First-principles data

crystal  symmetry  system  functional  ionization potential (IP) [eV]
Bi2O2S  I4/mmm  (101) surface, 3.6 Å film  r2SCAN+D3(BJ)  5.33